Computed values

- (010)-oriented HfPt3Pd4 surface in Immm, 4.0-Å-thick slab: TM (remark: doubtful: it includes the strain energy of another functional's geometry) surface energy per unit area 2.35 J/m2